Simulation summary

- NbMoS4 (No. 187), As-on-S substitution (next to 3 Nb), 1-in-16 replacement: PBE+D3(BJ) density of states within about 0.4 eV of the Fermi energy 0.404 states/eV per atom